DFT results

an independent-particle absorption spectrum (r²SCAN+rVV10, shifted to HSE06's gap) predicts that Ba5Sn6O15 (P-3m1) has a theoretical absorption onset relative to the band gap of 0.06 eV, an optical birefringence at 589 nm of 0.025 and a RI at 589 nm of 2.16.
DFT (r2SCAN) predicts that Cu4Pb3Ge (I4/mmm) has a bulk modulus B of 59 GPa.
DFT (r2SCAN) gives Ta2V3Al (P63/mmc) a 300 K resistivity of 8-nm-wide square nanowires calculated with the r²SCAN functional of 113.4 μΩ·cm.
DFT (r2SCAN) predicts that a FeCoSi4(01-15) slab (R-3m) has a surface energy of 1.74 J/m^2.
DFT (PBEsol) predicts that TiP (P63/mmc) has a V/N of 15.0 Å³ per atom.
DFT (r2SCAN) predicts that Ra3TeO6 (P21/c) has a mass density of 8.43 g cm⁻³, an energy relative to competing phases of -143 meV/atom and an energy of cohesion of 4.74 eV/atom.
DFT (r2SCAN) gives TaON (Pca21) a bulk modulus B of 241 GPa.
r²SCAN+rVV10 predicts that a RbKAuSb(031) slab (Pmmn) has a surface energy of 0.48 J/m^2.
r²SCAN+rVV10 predicts that BaSr2CaSnSeS4 (P1) has a bulk modulus B of 45 GPa.
AMSET (on r²SCAN's bands) gives Ca2LaGa3O8 (Pmc21) (wavelength: 193, thickness: 2000, diameter: 80, bias: 5, gap: HSE06, bands: semilocal) an electron drift mobility in the photodiode of 72.6 cm²/Vs and a μh (photodiode) of 10.1 cm²/Vs.
DFT (r2SCAN) gives Ca2NiCuH6 (Fm-3m) a smallest eigenvalue of the plasma frequency tensor of 4.40 eV, an Ep,mid/Ep,max of the three principal plasma energies of 1, a total solar absorptance of a smooth, flat surface of 53 %, a luminous transmittance in daylight (200 nm film) of 0.00 %, a negative of the ratio of the real to the imaginary part of the permittivity at 555 nm of 0.00 and a spectral reflectance at 555 nm of 39 %.
a learned potential, on a structure that the potential relaxed and DFT didn't predicts that Ho5In3Al (P63/mcm) has an equilibrium volume V0 from ML force field relaxation only (no DFT relaxation) of 25.75 Å³ per atom, a ΔEf with both energy and relaxation from an ML potential instead of DFT of -0.485 eV/atom and a MLP-predicted formation energy with respect to competing phases for a structure relaxed by the MLP only, without DFT of 26 meV/atom.
hybrid DFT (HSE06) predicts that GaAsO4 (I41md) has a theoretical direct band gap of 2.38 eV.
DFT (r2SCAN) gives ordered W0.5Mo0.5Te2 (Pmma) a V/N of 27.0 Å³ per atom.
DFT (PBEsol) gives In2Ti9N8 (P-3m1) a formation energy per atom of -1.66 eV/atom.
strained cells' stresses (r²SCAN) gives Sr6Sn2NH (Fm-3m) (temperature: 600, bands: hse06, carriers: holes, doping: 19) a longitudinal modulus used as AMSET input of 79 GPa.
r²SCAN+rVV10 predicts that MgZr2N3 (Immm) has a total magnetic moment per atom of 0.00 μB/atom.
DFT (r2SCAN) gives β-PrZnPO a V/N of 18.1 Å³ per atom.
hybrid DFT (HSE06) predicts that MgBe2S3 (Cc) has a theoretical band gap of 4.09 eV.
r²SCAN+rVV10 predicts that KSn3RuF3 (Pm-3m) has a V/N of 17.7 Å³ per atom.
DFT (r2SCAN) predicts that a KCaAu10(011) slab (Pmmm) has a surface energy of 0.78 J/m^2.
r²SCAN+rVV10 predicts that cubic perovskite LiSrH3 has a bulk modulus B of 46 GPa.
HSE06+D3 gives SmScS3 (Pnma) a mass density of 4.85 g cm⁻³ and an energy relative to competing phases of 21 meV/atom.
hybrid DFT (HSE06) predicts that NaInGeSiAs4 (I-4) has a theoretical band gap of 0.84 eV.
r²SCAN+rVV10 gives BPSe4 (I222) a total magnetic moment per atom of 0.00 μB/atom.
DFT (r2SCAN) predicts that La2BeO4 (P21/c) has a low-frequency dielectric constant of 28.9.
DFT (r2SCAN) gives MgAl4Ti5N10 (P3m1) (spin-orbit: if heavy) a logarithmic average phonon frequency ω_log in r2SCAN, including any spin-orbit correction of 27.7 meV, a clean-limit London penetration depth (r2SCAN, with any spin-orbit correction) of 86 nm, a r2SCAN superconducting coherence length in the clean limit, including any spin-orbit correction of 14 nm, a r2SCAN pairing gap variation over the Fermi surface, with spin-orbit correction if any of 32 % and an electron–phonon coupling constant times mean square phonon energy (r2SCAN, including any spin–orbit correction) of 1352 meV².
r²SCAN+rVV10 predicts that Ge2SbTe2 (R3m) has a total magnetic moment per atom of 0.00 μB/atom.
DFT (r2SCAN) gives CrBe7 (Fm-3m) a formation energy per atom of 0.08 eV/atom.
As measured, TiO2 (P42/mnm) has a formation enthalpy of -944 kJ/mol (rutile, 298 K). r²SCAN+U predicts that rutile (TiO2) has a formation energy per atom of -3.29 eV/atom.
GW (G₀W₀@r²SCAN) gives KYCd2Te4 (P-3m1) (start: r²SCAN) a theoretical band gap of 2.37 eV.
optB86b-vdW gives Mo2SiSe2S4 (Pc) a total magnetic moment per atom of 0.00 μB/atom.